Cd2 Hg3 Mg1 Te6 in No. 156 | PBEsol | average volume per atom: 34.3 Å^3/atom
Mo2 Se1 Te3 in No. 156 | LAK | calculated E$_g$^dir: 0.857 eV
Mo4MnFeB4 in P4/m | SevenNet-0 (machine-learned potential) (remark: without LO-TO splitting) | ω$_{max}$(Γ): 708 cm^-1
Mo1 Te4 W1 in No. 187, -0.8% uniaxial strain along [1-100] | rVV10 | lowest zone-centre optic mode frequency (negative when imaginary): 21.86 cm^-1
Au2O3 in Fdd2 | HSE06@PBE | calculated bandgap: 2.43 eV
S3 Se1 W2 in No. 156 | r²SCAN | calculated bandgap: 0.95 eV
O6 Sn1 Sr2 Ti1 in No. 225, +1% biaxial strain in the (110) plane, other dimensions held | PBE | mean nearest-neighbour distance: 2.161 angstrom | minimum first-shell distance around O: 1.975 angstrom | d$_{max}$ from O to its first coordination shell: 2.076 angstrom
Hf3 N6 Ti2 W1 in No. 12, on the lattice of Hf3ZrTi2N6 | LAK | density of states N(E) averaged over approximately E$_F$ ± 0.4 eV: 0.426 states/eV per atom